Simulation summary

formula  space group  case  theory  remark  ²⁹Si isotropic hyperfine coupling constant [MHz]  b(²⁹Si) (A∥ = a + 2b) [MHz]
c-silicon  -  manganese–boron complex (Mn_i–B_Si), charge +1, spin 5/2, about C3v symmetry, nucleus: Si with 4 Si at 2.35 to 2.36 Å, 4.84 Å from the atom with the most spin, mean of 3 alike  hybrid DFT (HSE06)  the isotropic part lacks core polarization  -3.21  -0.69
4H-silicon carbide  -  silicon–carbon divacancy (VSi–VC), 4H polytype, charge 0, spin 1, on the hexagonal site of Si and the quasi-cubic site of C, about Cs symmetry, nucleus: Si with 4 C at 1.83 to 1.90 Å, 1.83 Å from the atom with the most spin, mean of 2 alike  PBEsol on HSE06 geometries  the ground state is unsure; the isotropic part lacks core polarization  6.33  -0.34
low quartz (silicon dioxide)  -  boron substituting for silicon (BSi), charge 0, spin 1/2, about C1 symmetry, nucleus: Si with 4 O at 1.60 to 1.66 Å, 1.66 Å from the atom with the most spin  hybrid DFT (HSE06)  the isotropic part lacks core polarization  39.6  -0.91
beta-Si3N4  P63/m  P on Si's site next to a vacancy of N, charge -3, spin 1/2, on the N site with 3 Si at a mean 1.74 Å, about Cs symmetry, nucleus: Si with 4 N at 1.62 to 1.77 Å, 3.41 Å from the atom with the most spin  DD-PBE0 on HSE06 geometries  its atoms moved far from the named sites; the isotropic part lacks core polarization  7.82  -0.40
zinc-blende Si0.5Ge0.5  -  carbon interstitial (C_i), an ordered alloy, charge -1, spin 1/2, about Cs symmetry, nucleus: Si with 4 Ge at 2.38 to 2.40 Å, 5.74 Å from the atom with the most spin, mean of 4 alike  DD-PBE0 on HSE06 geometries  the isotropic part lacks core polarization  -21.1  -1.30